| Formula | Symmetry | System | Functional | Remark | Result |
|---|---|---|---|---|---|
| graphite (carbon) | P6₃/mmc, No. 194 | neutral Oᵢ, 36-atom cell | DFT-PBEsol | doubtful | total spin magnetic moment of the cell 0.141 μ_B; largest on-site spin moment 0.013 μ_B |
| beta-GaAlO3 | C2/m | N substituting for O (next to 3 Al and 1 Ga), 5.56% N | DFT-PBE | - | total spin magnetic moment of the cell 1 μ_B; largest on-site spin moment 0.441 μ_B |
| WSSe | - | As(S) in a sheet, 1 in 12 | DFT-PBE | doubtful | total spin magnetic moment of the cell 0.437 μ_B; largest on-site spin moment 0.028 μ_B |
| ordered ZnSe₀.₅Te₀.₅ | R3m, No. 160 | neutral Vac(Zn) (next to 1 Se and 3 Te), 28-atom cell | DFT-PBEsol | doubtful: the moment doesn't fit the electron count, so bands are partly filled on this k-mesh | total spin magnetic moment of the cell 0.706 μ_B; largest on-site spin moment 0.092 μ_B |
| GeSi5N8 | I-4 | Bi substituting for Si (site 2 of 2), 1 in 20 | DFT-PBE | - | total spin magnetic moment of the cell 1 μ_B; largest on-site spin moment 0.129 μ_B |
| ordered Ta₀.₅Nb₀.₅VO₅ | Pm, No. 6 | neutral Va(V) (8-fold site), 28-atom cell | DFT-PBE | doubtful: the moment doesn't fit the electron count, so bands are partly filled on this k-mesh | total spin magnetic moment of the cell 1.877 μ_B; largest on-site spin moment 0.619 μ_B |
| tetragonal germanium oxide | - | neutral Vac(Ge), 24-atom cell | DFT-PBE | - | total spin magnetic moment of the cell 3.969 μ_B; largest on-site spin moment 0.509 μ_B |
| SiZrO₄ | I4̄m2, No. 119 | Ta(Zr), under -3.6% of biaxial strain in the (001) plane (on the ordered crystal's own axes), 1 in 5 | DFT-PBE | - | total spin magnetic moment of the cell 0.999 μ_B |
| ordered LaGa₀.₅Al₀.₅O₃ | R3̄, No. 148 | Ba(La), 1 in 6 | DFT-r2SCAN | doubtful | total spin magnetic moment of the cell 1 μ_B; largest on-site spin moment 0.152 μ_B |
| ordered AlAs₀.₇₅P₀.₂₅ | P4̄3m, No. 215 | neutral Hᵢ, 32-atom cell | TPSS | doubtful: the moment doesn't fit the electron count, so bands are partly filled on this k-mesh | total spin magnetic moment of the cell 0.838 μ_B; largest on-site spin moment 0.156 μ_B |
| Al₇P₆As | Cm, No. 8 | neutral Vac(Al) (site 4 of 7), 42-atom cell | DFT-PBEsol | doubtful | total spin magnetic moment of the cell 0.267 μ_B; largest on-site spin moment 0.086 μ_B |
| HfSiC2 | P3m1 | P substituting for C (site 3 of 6), 5.56% P | DFT-r2SCAN | - | total spin magnetic moment of the cell 1 μ_B; largest on-site spin moment 0.175 μ_B |
| ZnCd₂S₃ | P3m1, No. 156 | Sb(S) (next to 4 Cd), 1 in 12 | vdW-DF-cx | doubtful: the moment doesn't fit the electron count, so bands are partly filled on this k-mesh | total spin magnetic moment of the cell 0.556 μ_B; largest on-site spin moment 0.268 μ_B |
| aluminium oxide | R3m, No. 160 | Zn(Al) (6-fold site), 1 in 14 | WC | - | total spin magnetic moment of the cell 0.926 μ_B; largest on-site spin moment 0.108 μ_B |
| defect chalcopyrite cadmium gallium telluride | I4̄, No. 82 | neutral Vac(Ga) (site 2 of 2), 35-atom cell | DFT-PBE | - | total spin magnetic moment of the cell 1 μ_B; largest on-site spin moment 0.094 μ_B |
| zirconium orthogermanate | I4̄m2, No. 119 | Nb(Zr), 1 in 5 | DFT-r2SCAN | - | total spin magnetic moment of the cell 0.987 μ_B; largest on-site spin moment 0.714 μ_B |
| Na₆S₂O₈FCl | Fm3̄m, No. 225 | neutral Cl(S), 36-atom cell | PBE+D3 | - | total spin magnetic moment of the cell 1 μ_B; largest on-site spin moment 0.193 μ_B |
| ZnO | P42/mnm | N substituting for O, under +3% of biaxial strain in the (001) plane, 1 in 16 | r2SCAN+rVV10 | doubtful | total spin magnetic moment of the cell 0.976 μ_B |
| SnZrHf₂O₈ | Pmmm, No. 47 | neutral Vac(O) (next to 2 Hf and 1 Zr), 24-atom cell | DFT-PBEsol | doubtful | total spin magnetic moment of the cell 0.211 μ_B; largest on-site spin moment 0.022 μ_B |
| ordered Sn₀.₅Ge₀.₅O₂ | Pmn2₁, No. 31 | neutral Vac(Ge), 24-atom cell | DFT (LDA) | - | total spin magnetic moment of the cell 3.939 μ_B; largest on-site spin moment 0.605 μ_B |
| Mg₂SrAs₂ | P3̄m1, No. 164 | Sb(Mg), under -3% of biaxial strain in the (0001) plane (on the ordered crystal's own axes), 1 in 12 | HSEsol | doubtful | total spin magnetic moment of the cell 0.500 μ_B; largest on-site spin moment 0.066 μ_B |
| tungstic oxide | Cmcm, No. 63 | neutral Hᵢ, 32-atom cell | DFT-PBE | - | total spin magnetic moment of the cell 1 μ_B; largest on-site spin moment 0.810 μ_B |
| ordered Sn₀.₂₅Si₀.₇₅ | P3̄m1, No. 164 | P(Si) (next to 4 Si), 1 in 24 | HSEsol | doubtful | total spin magnetic moment of the cell 0.497 μ_B; largest on-site spin moment 0.014 μ_B |
| ordered MoSe₁.₅Te₀.₅ | P3m1, No. 156 | Bi(Mo) (next to 6 Se), 1 in 8 | PBE+D3(BJ) | doubtful: the moment doesn't fit the electron count, so bands are partly filled on this k-mesh | total spin magnetic moment of the cell 0.631 μ_B; largest on-site spin moment 0.158 μ_B |
| γ-germanium(IV) nitride | Fd3̄m, No. 227 | C(N), 6.25% C | revPBE+D3(BJ) | doubtful | total spin magnetic moment of the cell 0.499 μ_B; largest on-site spin moment 0.075 μ_B |
| Al₂In₃ScN₆ | P3m1, No. 156 | S(N) (next to 3 Al and 1 In), 1 in 24 | DFT-HSE06 | doubtful | total spin magnetic moment of the cell 0.000 μ_B; largest on-site spin moment 0.000 μ_B |
| 2H-molybdenum(IV) sulfide | - | neutral Mo(S), 24-atom cell | rev-vdW-DF2 | - | total spin magnetic moment of the cell 2 μ_B; largest on-site spin moment 1.643 μ_B |
| TaCo2 | Fd-3m | Ni substituting for Co, 1 in 16 | r2SCAN+rVV10 | doubtful | total spin magnetic moment of the cell 22.01 μ_B |
| ordered Hf₀.₇₅Ti₀.₂₅O₂ | I4̄2m, No. 121 | neutral Vac(Hf) (8-fold site), 24-atom cell | DFT-PBEsol | doubtful | total spin magnetic moment of the cell 4.001 μ_B |
| InLiCs₂Cl₆ | Fm3̄m, No. 225 | O(Cl), 16.7% O | DFT-PBE | - | total spin magnetic moment of the cell 1 μ_B; largest on-site spin moment 0.832 μ_B |
| MgGeN2 | P3m1 | C substituting for N (next to 1 Ge), under +1.6% of biaxial strain in the (0001) plane (on the ordered crystal's own axes), 1 in 18 | DFT-PBEsol | - | total spin magnetic moment of the cell 1.074 μ_B; largest on-site spin moment 0.357 μ_B |
| SnSSe | P3̄m1, No. 164 | Ta(Sn), under -0.8% of biaxial strain in the (0001) plane (on the ordered crystal's own axes), 25% Ta | PBE+D3(BJ) | doubtful: the moment doesn't fit the electron count, so bands are partly filled on this k-mesh | total spin magnetic moment of the cell 0.532 μ_B; largest on-site spin moment 0.356 μ_B |